non-crystalline In-Zn oxide of metal composition In:Zn = 1:3, O atom (neighbours Zn at 1.85 Å (which has 3 O), Zn at 1.89 Å (4 O), Zn at 1.89 Å (4 O); 3.74 Å from the defect) at an O vacancy (charge 0; the missing O was bonded to 1 In and 3 Zn; nearest metals Zn at 1.8 Å, Zn at 1.9 Å, In at 2.2 Å, Zn at 2.8 Å and Zn at 3.4 Å) by LAK ΔSCF on r2SCAN geometries (remark: not checked against measurements; a learned potential made the glass) → ΔE$_B$(O 1s) with respect to the pristine-film O average 0.01 eV
adsorbate-free β-Si$_3$N$_4$(0001), F atom (in F4Mo; bonded to Mo; F-Mo 1.82 Å) of reacted MoF6 (split into F3Mo (on N) and 3 × F (on Si)), coverage 0.67 per nm² by r2SCAN ΔSCF on r2SCAN+rVV10 geometries (remark: not checked against measurements; the surface is metastable, as it has a lower form; other products may be lower; less sure, as electrons probably drifted into a level that the hole pulls down) → E$_B$(F 1s) − E$_B$(F 1s, F bonded to Mo in MoF$_6$ gas) -1.28 eV, final-state effect on the F 1s core-electron binding energy shift from F bonded to Mo in gaseous MoF$_6$ -1.70 eV
ordered AlSb$_{0.125}$As$_{0.875}$ in #216, Mg$_\text{i}$, an ordered alloy by hybrid DFT (HSE06) (remark: a lower state may be missing; this method missed its lab check) → highest thermodynamically stable charge state 2 e
bare HfO$_2$($\bar{1}$11) (monoclinic), reaction TiCl4 → TiCl3* + Cl* (dissociative adsorption), 1.31 nm² cell by r2SCAN+rVV10 (remark: so low a frequency is only rough) → lower bound on the magnitude of the TS imaginary frequency 72 1/cm
reaction Ru(EtCp)(dmpd)* → Ru(dmpd)* + (EtCp)* on Ru(10-11), dmpd: 2,4-dimethylpentadienyl by rev-vdW-DF2 (remark: this method missed its lab check; a lower path, on which other bonds change too, may exist; DFT didn't follow the whole path) → E$_{TS}$ − E$_{IS}$, with the adsorbed reactant as initial state 1.33 eV, transition-state energy relative to the gas-phase reactant -0.47 eV
RuAl in Pm-3m, La migration by the vacancy mechanism, starting from La on Ru's site and a vacancy of Ru, whose lowest pair has La moved to Al's site, rich limits set by the pure elements or spontaneous vacancies, ignoring other compounds by optB86b-vdW on r2SCAN geometries (remark: the same calculation in r2SCAN missed its lab check; an upper bound; diffusion in real samples may be far faster) → activation energy for diffusion including vacancy formation in the ruthenium-rich limit 3.55 eV, activation energy for diffusion including vacancy formation in the aluminum-rich limit 2.30 eV
InAl3P4 in P-43m, Na on Al's site, an ordered alloy by r2SCAN with HSE06 band edges + a polaron self-interaction correction (remark: a charge may not be stable; such peaks were too low in GaN) → PL peak position for radiative electron capture by the -1 charge state 0.95 eV
C-type O$_3$Y$_2$, H$_\text{i}$, net spin 1 μB at charge 0 and 0 μB at charge -1, in a metastable form at charge 0 by DFT (r2SCAN) (remark: one charge is never the lowest (negative U); from an extrapolated curve; such barriers missed their lab check, and real ones can be far lower) → Marcus-theory energy barrier to electron capture, initial charge 0 1.10 eV
4H-CSi, Al$_\text{Si}$-Si$_\text{C}$, in its lowest form at each charge by DFT (r2SCAN) (remark: the pair may not be bound; not checked against measurements) → acceptor ionization energy (0/-1) 1.11 eV, ∂(ε(0/-1) − E$_{VBM}$)/∂P 10 meV/GPa, pressure derivative of the (0/-1) level depth below the conduction-band minimum -7 meV/GPa
gaseous HfCl2(OH), name: dichloro(hydroxo)hafnium by G0W0@ωB97X-D3(BJ)//ωB97X-D3(BJ) (remark: not checked against measurements) → binding energy of the occupied level numbered 7 from the HOMO, degenerate sets counted once 13.4 eV, binding energy of the occupied level numbered 8 from the HOMO, degenerate sets counted once 17.9 eV, binding energy of the occupied level numbered 9 from the HOMO, degenerate sets counted once 24.5 eV, binding energy of the occupied level numbered 10 from the HOMO, degenerate sets counted once 30.9 eV
non-crystalline In-Ga oxide of metal composition In:Ga = 2:1, In atom (bonded to 6 O; to 7 O without the defect; 3.91 Å from the defect) at an O vacancy (charge +2; the missing O was bonded to 2 In and 1 Ga; nearest metals In at 2.0 Å, In at 2.1 Å, Ga at 2.4 Å, In at 2.9 Å and Ga at 3.4 Å) by HSE06 on r2SCAN geometries (remark: such values missed their lab check, which had only other elements; a learned potential made the glass; includes a lasting rearrangement of the glass) → C_Q(¹¹⁵In) 93 MHz
amorphous indium gallium zinc oxide with an atomic ratio of In:Ga:Zn = 3:1:1, O atom (bonded to 1 In and 2 Ga; 3.94 Å from the defect) at interstitial H (charge +1; as a hydroxyl; nearest metals Zn at 2.2 Å, In at 2.4 Å, In at 2.6 Å, Ga at 2.6 Å and In at 2.9 Å) by DFT (r2SCAN) (remark: such values missed their lab check; a learned potential made the glass) → NQCC C_Q for ¹⁷O 5.68 MHz, EFG asymmetry parameter η 0.40
bare TiN(100), reaction ZnEt* → Zn* + Et* (further dissociation; following ZnEt2 → ZnEt* + Et*; the grafted Zn is bonded to one N of the surface), 1.16 nm² cell by r2SCAN+rVV10 → Bader charge on the reacting Ti atom in the transition state 1.94 e, Bader charge on the reacting Zn atom in the transition state 0.08 e, Bader charge on the reacting C atom in the transition state -0.42 e
SiH$_3$N(CH$_3$)$_2$ on the CH$_3$-modified TaSi$_2$(10$\bar{1}$2) slab (silicon termination, initial CH$_3$ surface density 7.9 per nm²), 1.53 nm² cell by optB88-vdW//rev-vdW-DF2 (remark: the same calculation in rev-vdW-DF2 missed its lab check on clean surfaces; the surface itself rearranges; an adsorbed state may be short-lived; it may split as it lands; the layer has a lower arrangement that the search missed; it binds differently on the clean surface) → ΔE$_{ads}$ relative to the clean surface (positive = weaker adsorption) 0.85 eV
Hf$_{0.5}$Zr$_{0.5}$O$_2$:Sr (Pca2₁, 6.25% cation-site substitution, 3.12% of O sites vacant for charge balance), (001) film at +2% biaxial strain, one quasi-random Hf15Zr15Sr2O62 cell, single domain, axis 1 the long one and 3 along the polarization as counted from fluorite by r2SCAN+rVV10 → clamped-ion e33 0.50 C/m2, ionic contribution to the piezoelectric coefficient e33 -2.49 C/m2, clamped-ion elastic constant C33 396 GPa
the reaction Mo(PF3)6* → Mo(PF3)5* + PF3* on Si-terminated tetragonal MoSi2(112) precovered with 2.4 Cl per nm², 1.65 nm² cell by harmonic transition-state theory on rev-vdW-DF2 (remark: this method missed its lab check on clean surfaces' barriers; may be too fast, as any rise to the separated fragments isn't counted) → log₁₀ of the forward rate constant k$_f$ (s⁻¹) at 200 °C -2.8, log₁₀ of the forward rate constant k$_f$ (s⁻¹) at 300 °C 0.1, log₁₀ of the forward rate constant k$_f$ (s⁻¹) at 400 °C 2.1, log10(s$_r$) at 300 °C, with s$_r$ the reactive sticking coefficient without blocking by the layer -12.9
OsF$_6$ in the solid state, molecular crystal, space group Pnma, 4 formula units per primitive cell by rev-vdW-DF2 (remark: the crystal's electronic state is unsure) → dens. 5.052 g/cm3, smallest unit cell dimension 4.976 Å, length of the second-longest crystallographic axis 8.580 Å, longest lattice parameter 9.369 Å
pristine (10$\bar{1}$0)-oriented slab of wurtzite-phase ZnO, N atom (in C2H6N; bonded to 2 C, and to 2 Zn of the surface) of the adsorbed product of the step Zr(NMe2)4 → Zr(NMe2)3* + NMe2*, coverage 0.75 per nm² by r2SCAN ΔSCF on r2SCAN+rVV10 geometries (remark: not checked against measurements; the product may have lower forms) → N 1s core-level shift relative to N bonded to 2 C and Zr in gas-phase Zr(NMe2)4 0.29 eV, initial-state effect on the N 1s XPS shift from N bound to 2 C and Zr in the free Zr(NMe2)4 molecule 1.56 eV, core-hole screening contribution to the nitrogen 1s shift relative to N bonded to 2 C and Zr in gaseous Zr(NMe2)4 -1.27 eV
NV in #187, vacancy-mediated migration of zirconium, on V's site, paired with a vacancy of V by optB86b-vdW on r2SCAN geometries (remark: not checked against measurements; a structure wasn't relaxed in its final electronic state; activation energies built on it missed their lab check) → migration barrier within the (001) plane 2.88 eV, upper bound on the barrier to 3D long-range migration, E$_m$ 3.11 eV, energy of the highest solute–vacancy exchange transition state above the lowest-energy solute–vacancy pair 1.98 eV
CZr in #225, vacancy-mediated migration of chromium, on Zr's site, paired with a vacancy of Zr by optB86b-vdW on r2SCAN geometries (remark: the same calculation in r2SCAN missed its lab check; a lower path may be missing) → diffusion activation energy at constant vacancy concentration 3.69 eV
amorphous In-Zn oxide (In:Zn = 2:1), Zn atom (bonded to 4 O; to 5 O without the defect; 2.44 Å from the defect) at an O vacancy (charge 0; the missing O was bonded to 1 In and 2 Zn; nearest metals Zn at 1.7 Å, In at 1.8 Å, Zn at 2.4 Å, In at 3.5 Å and In at 3.5 Å) by LAK on r2SCAN geometries (remark: such values missed their lab check; a learned potential made the glass; includes a lasting rearrangement of the glass; the sign means little, as η is near 1) → C_Q (e²qQ/h) of ⁶⁷Zn 24.7 MHz
alpha-O$_2$Te in #92, Ag$_\text{Te}$ by DFT (r2SCAN) (remark: the spin is unsure) → number of unpaired electrons (q = +1) 0.0, number of unpaired electrons (q = -1) 0.0, number of unpaired electrons (q = -2) 1, number of unpaired electrons (q = -3) 0.0, local magnetic moment on the Ag atom in charge state -2, within its PAW sphere 0.42 Bohr magnetons
amorphous In-Ga oxide (In:Ga = 3:1), O atom (bonded to 2 In and 1 Ga; 3.58 Å from the defect) at interstitial H (charge -1; as a hydroxyl; nearest metals In at 2.4 Å, Ga at 2.6 Å, In at 2.6 Å, In at 2.7 Å and In at 2.8 Å) by LAK on r2SCAN geometries (remark: such values missed their lab check; a learned potential made the glass; it may ionize in a larger cell; metals trap two of the electrons, and in HSE06 such forms are almost never as stable as charge +1) → NQCC C_Q for ¹⁷O 3.92 MHz
non-crystalline Ga-Zn oxide of metal composition Ga:Zn = 1:2, O atom (bonded to 4 Zn; 3.79 Å from the defect) at an O vacancy (charge 0; the missing O was bonded to 1 Ga and 3 Zn; nearest metals Zn at 1.7 Å, Zn at 1.8 Å, Zn at 1.9 Å, Ga at 3.0 Å and Zn at 3.2 Å) by DFT (r2SCAN) (remark: such values missed their lab check; a learned potential made the glass; includes a lasting rearrangement of the glass) → NQCC C_Q for ¹⁷O 2.49 MHz, EFG asymmetry parameter η 0.80
In_i in amorphous LaAlO$_3$, Fermi level at mid-gap by DFT (r2SCAN) (remark: not checked against measurements; a learned potential made the glass) → most stable charge state 3 e
non-crystalline In-Zn oxide of metal composition In:Zn = 1:2, Zn atom (bonded to 4 O; 3.10 Å from the defect) at an O vacancy (charge +2; the missing O was bonded to 2 In and 2 Zn; nearest metals Zn at 2.2 Å, In at 2.5 Å, In at 2.6 Å, Zn at 2.7 Å and Zn at 3.1 Å) by DFT (r2SCAN) (remark: not checked against measurements; a learned potential made the glass; without the cell's charged background, about 0.2 eV higher per unit of positive charge; with the core hole its sign may differ) → initial-state Zn 1s core-level binding energy shift relative to the Zn average in the defect-free film -0.15 eV, Zn 1s binding energy shift without final-state effects, relative to the same atom in the absence of the defect 0.29 eV
clean Cu(110), reaction N2H4 → NH2* + NH2* (dissociative adsorption), 1.08 nm² cell by transition-state theory on RPBE//r2SCAN+rVV10 (remark: r2SCAN+rVV10 missed its lab check on barriers; a structure isn't fully relaxed) → log10(k/s⁻¹) from the adsorbed state at 100 °C 4.7, log10(k/s⁻¹) from the adsorbed state at 200 °C 6.6, log10(k/s⁻¹) from the adsorbed state at 300 °C 7.9, log10(k/s⁻¹) from the adsorbed state at 400 °C 8.8
zircon (O$_4$SiZr), La$_\text{Zr}$-N$_\text{O}$, charge +1, spin 1/2, about C1 symmetry, nucleus: O with 1 N at 1.37 Å, 1 Si at 1.75 Å and 1 Zr at 2.28 Å, 1.37 Å from the atom with the most spin by DD-PBE0 on HSE06 geometries (remark: a lower, rearranged state exists) → ¹⁷O isotropic hyperfine coupling constant -17.9 MHz, axial component of the ¹⁷O hyperfine tensor, (A∥ − A$_{iso}$)/2 -26.8 MHz, eQV_zz/h at the ¹⁷O nucleus -12.2 MHz, spin-up minus spin-down electron count in the atom's Voronoi cell 0.144 electrons
zinc-blende InP in F-43m, In on P's site, charge -1, spin 1/2, about Cs symmetry, nucleus: In with 3 P at 2.58 Å and 1 In at 2.63 Å, 2.63 Å from the atom with the most spin by DD-PBE0 on HSE06 geometries → spin-up minus spin-down electron count in the atom's Voronoi cell 0.005 electrons
all-amorphous SiO$_2$-on-InGaZnO$_4$ stack, O atom (bonded to 1 H at 0.97 Å, 1 Ga at 1.86 Å and 1 In at 2.35 Å; bonded to the added H; 6.3 Å into the amorphous InGaZnO4 from the interface) at C on O's site with added H (charge +5; 5.2 Å into the amorphous InGaZnO4 from the interface) in a stack by PBEsol ΔSCF on HSE06 geometries (remark: atoms' shifts narrowly missed their lab check; one small model of the interface; includes a wider rearrangement of the stack; an unsure alignment; atoms move off their sites) → oxygen 1s binding energy minus its average over the interior of the amorphous InGaZnO$_4$ lacking the defect 1.35 eV, O 1s core-level shift in the initial-state approximation, relative to the average for atoms inside the amorphous InGaZnO$_4$ in the absence of the defect 0.57 eV, final-state relaxation component of the oxygen 1s photoemission shift from the average line inside the amorphous InGaZnO$_4$ before the defect is introduced 0.78 eV
uncoated NiAl(110) substrate, ordered monolayer of the phosphonic acid C8H19O3P (R-PO(OH)2 → RPO3* + H2, R = octyl) by optB88-vdW on rev-vdW-DF2 geometries (remark: not checked against measurements; a small difference, which magnifies errors; at one density or more, the molecules pull a cation off the surface, and may etch it) → ΔE$_{rxn}$ per additional molecule for a coverage change from 3.46 to 4.33 nm⁻² (exothermic if negative) -0.4 eV
alpha-quartz SiO2 in P3221, C on Si's site next to a vacancy of O, net spin 0 μB at charge 0 and 1 μB at charge -1, in a metastable form at charge -1 by DFT (r2SCAN) (remark: this method missed its lab check) → acceptor ionization energy (0/-1) 6.27 eV, acceptor level (0/-1) below E$_c$ 0.34 eV